First-principles data

Within PBE0-D3(BJ), the gas-phase reaction SeBr2 → SeBr + Br is found to have a d_reactant(Se-Br), leaving ligand of 2.300 Å, a total Wiberg-Mayer bond order to the dissociating ligand of 0.99, an inverse compliance constant of the breaking bond of 219 N/m, a Bader fragment charge of the leaving ligand before dissociation of -0.19 e and a non-ZPE-corrected dissociation energy to fragments in their unrelaxed geometries of 229 kJ/mol.